DFT results

| Compound | Symmetry | Functional | Volume [Å³/atom] |
|---|---|---|---|
| AgAl5 | Pmmm | MACE-MPA-0 (machine-learned potential) | 16.6 |
| BeHg$_{4}$Se$_{5}$ | I$\bar{4}$, tetragonal | MACE-MPA-0 (machine-learned potential) | 27.4 |
| LiVO3 | Cm | PET-OMAD-S (machine-learned potential) | 15.2 |
| CaRuZn$_{2}$ | P4/mmm, tetragonal | PET-OMAD-S (machine-learned potential) | 16.9 |